Computed values

Fe5Co3NiPd (space group Cm, no. 8) by PBEsol → density of states within about 0.4 eV of the Fermi level 0.905 states/eV per atom, spin polarisation near the Fermi level -61.58 %, largest spin moment on one atom 2.751 μB